Calculated properties

With r²SCAN+rVV10, we obtain for the Au_4 cluster on a 1T-PtSe$_{2}$ monolayer (lowest-energy non-flat-lying structure) a shortest Au-Au distance within the cluster of 2.55 Å, a shortest distance to a surface Se atom of 2.42 Å, a net Bader charge on the cluster of -0.13 e, a net Hirshfeld spin moment on the cluster of 0.0 μB and an adhesion energy against the free cluster frozen in this shape (positive if bound) of 2.90 eV.